First-principles data

PBE+rVV10L gives a two-dimensional crystal of 1T-HfS2 (3 monolayers) an ionization potential (IP) of 6.37 eV. r2SCAN meta-GGA predicts that Ag2PbGeS4 in Aem2 has a DOS near E_F (about ±0.4 eV) of 0.100 states/eV per atom. optB86b-vdW predicts that the (11-20) surface of NaMoSO in R3m (7.6 Å film) (remark: doubtful: it includes the strain energy of another functional's geometry) has a surface energy γ of 0.36 J/m^2. r2SCAN meta-GGA predicts that ordered Mg0.5Cd0.5O in Pm (remark: doubtful) has a harmonic mean of the directional hole effective masses of 0.909 m_0. DFT (PBE) gives NiAg2Al3(110) in P4/mmm (8.4 Å thin film) a calculated bandgap of 0.00 eV. PET-OMAD-S+D3(BJ) (machine-learned potential) predicts that Ga3Te2Se in C2/m has a lowest q = 0 optical phonon frequency ν_opt (minus sign if imaginary) of 38.43 1/cm. DFT (PBE) gives a two-dimensional crystal of HfSn2Se6 in C2/m (2 monolayers) a CBM effective mass of 0.77 m_0. MEAM (force field) predicts that CoCu5 in P2/m has a compression modulus of 156 GPa. HSEsol predicts that the (11-20) surface of SiGe in P-3m1 (5.9 Å film, hydrogen-capped) has an ionization potential (IP) of 5.54 eV. MACE-MPA-0 (machine-learned potential) gives Hf2CuAl3 in Cm an average volume per atom of 16.9 Å3/atom. rSCAN gives a neutral Ga-on-Te antisite in Li3SrGaTe4 in P-43m (36-atom cell) (remark: doubtful) a total spin moment per cell of 0.472 Bohr magnetons and a highest spin moment of any atom of 0.025 Bohr magnetons. DFT (PBE) gives MnBiFe2O6 in R3 (remark: not the ground state; doubtful: it includes the strain energy of another functional's geometry) a formation energy of -1.15 eV/atom.